Computed values

| formula | symmetry | theory | result |
|---|---|---|---|
| trigonal ZrTiSnC | P-3m1, no. 164 | r2SCAN meta-GGA | volume per atom 16.5 Å³/atom |
| monoclinic vanadium oxyphosphate | C2/m, no. 12 | r2SCAN+rVV10 | me* 6.20 m0 |
| triclinic C15H18Cl2O3 | P-1, no. 2 | r2SCAN+rVV10 | hole effective mass at 6° from [1−10] 4.8 m0 |
| tetragonal ZrTi2W | P4/mmm, no. 123 | r2SCAN meta-GGA | computed electronic band gap 0.00 eV |